DFT results

As2 Cd1 (space group I4$_1$22) | DFT (r2SCAN) | electronic permittivity by r2SCAN: 12.44 [observed: electronic permittivity 10 (high-frequency reflectivity)]
S2 Zr1 (space group P$\bar{3}$m1) | r2SCAN with the gap of HSE06, with independent particles | highest principal refractive index at 1550 nm: 3.12
Ra1 S2 Se1 Sn1 (space group Cmcm) | HSE06+D3 | formation energy: -1.22 eV per atom
Cu2 Se1 (space group Pca2$_1$) | r2SCAN+rVV10 | net magnetic moment: 0.00 μB per atom
Cs16 Hg1 P8 Zn4 (space group R$\bar{3}$m) | hybrid DFT (HSE06) | calculated band gap: 1.56 eV
Mn2NiBe (space group P4/nmm), (100) surface | DFT (r2SCAN) | work function: 4.38 eV
Se2 Sn3 Te1(100) surface (space group Pnma) | r2SCAN+rVV10 | ionization potential: 4.55 eV
ZnIr2Se4 (space group Fd-3m) | r2SCAN+rVV10 | density: 8.90 g/cm³ | energy above competing phases: 38 meV/atom | cohesive energy: 4.42 eV/atom
Al5 Se8 (space group R$\bar{3}$m) | r2SCAN+rVV10 | density: 4.68 g/cm³ | energy above competing phases: 162 meV/atom | cohesive energy: 3.90 eV/atom | states at Fermi level: 0.44 per eV per atom
Hf1 Pb1 S3 (space group R3c) | G0W0@r2SCAN (with r2SCAN's spin-orbit coupling added) | calculated least direct gap by G0W0 with spin-orbit coupling: 2.19 eV | calculated excess of the least direct gap over the band gap by G0W0 with spin-orbit coupling: 0.15 eV
Dy5 S1 Se6 (space group C2/m) | r2SCAN+rVV10 | highest plasma frequency: 3.24 eV | ratio of the highest to the middle plasma frequency: 2.3
K4 S2 Se1 Zn1 (space group P$\bar{1}$) | r2SCAN, quasi-harmonic to first order | mean linear thermal expansion at 300 K by r2SCAN: 25.8 10⁻⁶/K | mean Grüneisen parameter at 300 K by r2SCAN: 1.10 | thermal pressure coefficient at 300 K by r2SCAN: 1.50 MPa/K
CsSn2I5 (space group C2/m) | r2SCAN+rVV10 | formation energy: -0.83 eV per atom
Mg4SiAs (space group Cmmm) | DFT (r2SCAN) | formation energy: -0.18 eV per atom
La1 Nb7 O19 (space group P321) | r2SCANh | formation energy: -3.03 eV per atom
Be2 Se1 Te1 (space group I$\bar{4}$2d), carriers: holes | full matrix elements in PBEsol, on HSE06's bands | hole mobility from full matrix elements: 440 cm²/(V s)
C2 N1 O2 Sc6 (space group C2/m), spin-orbit: if heavy | DFT (r2SCAN) | phonon-limited resistivity at 300 K along the best direction in r2SCAN, with any correction for spin-orbit coupling: 19.34 μΩ cm | ratio of the highest to the lowest resistivity by direction in r2SCAN, with any correction for spin-orbit coupling: 1.26 | phonon-limited resistivity at 77 K by Ziman's formula in r2SCAN, with any correction for spin-orbit coupling: 0.77 μΩ cm | rise of the phonon-limited resistivity with temperature at 300 K in r2SCAN, with any correction for spin-orbit coupling: 0.504 % per K | Drude lifetime of the electrons at 300 K in r2SCAN, with any correction for spin-orbit coupling: 26.0 fs | plasma energy in r2SCAN, with any correction for spin-orbit coupling: 2.90 eV
Cr2 N1 (space group P2$_1$/c) | DFT (r2SCAN) | formation energy: -0.43 eV per atom [observed: Cr2 N1 (hexagonal, P-31m): formation enthalpy -125.5 kJ/mol (298 K)]
Cu2 O11 Ta4(20$\bar{1}$) surface (space group C2/c) | r2SCAN+U | surface energy: 1.18 J/m²
Mg6GeSb (space group P4/nmm), spin-orbit: if heavy | the Boltzmann equation for a metal (on r2SCAN's electron-phonon coupling, with PBEsol's spin-orbit correction) | phonon-limited resistivity at 300 K in r2SCAN, with any correction for spin-orbit coupling: 16.38 μΩ cm | phonon-limited resistivity at 300 K along the best direction: 11.03 μΩ cm | ratio of the highest to the lowest resistivity by direction: 51.55 | mean free path of electrons at 300 K in r2SCAN, with any correction for spin-orbit coupling: 19.6 nm | Drude lifetime of the electrons at 300 K in r2SCAN, with any correction for spin-orbit coupling: 21.9 fs | resistivity at 300 K of a square wire 8 nm wide in r2SCAN, with any correction for spin-orbit coupling: 28.6 μΩ cm
Be2 In1 Li1 Te4 (space group I$\bar{4}$) | r2SCAN+rVV10 | formation energy: -0.58 eV per atom
G-phase MnAl$_{12}$ | DFT (r2SCAN) | formation energy: -0.07 eV per atom
Be3 Cu12 Si4 (space group I$\bar{4}$3d), wavelength: 633, thickness: 10 | r2SCAN, for the best-conducting or the mean polarisation (remark: above a zero of ε1 at 0.56 eV that is too damped to count) | energy of the lowest plasmon for the best-conducting or the mean polarisation: 18.46 eV
Li3Lu4Mg3Ni4Bi7 (space group R3) | DFT (r2SCAN) | density: 8.46 g/cm³ | cohesive energy: 3.34 eV/atom
As6 Cd1 Mg1 S1 Si3 Zn2 (space group P1) | r2SCANh | calculated band gap: 2.33 eV
Ag3 As1 Nd1 (space group P4/nmm) | DFT (r2SCAN) | formation energy: -0.54 eV per atom
Ba1 S4 Tb2 (space group Pnma) | hybrid DFT (HSE06) (remark: 4f levels left out) | calculated band gap: 2.57 eV
Al1 S2 Se1 Y1 (space group Pnma) | r2SCAN+rVV10 | calculated band gap: 2.23 eV
Au2 Sm1 Sn1 (space group Fm$\bar{3}$m) | DFT (r2SCAN) | volume: 22.1 Å³ per atom
Ag3 Au2 Rb1 (space group P6/mmm) | DFT (PBEsol) | resistivity at 300 K: 7.8 μΩ cm
In2 Se3 (space group Cm) | r2SCAN, without spin-orbit coupling, averaged at 300 K, over all directions | mean hole mass: 1.25 mₑ
Fe2 Mn1 V1 (space group F$\bar{4}$3m) | DFT (r2SCAN) | formation energy: -0.06 eV per atom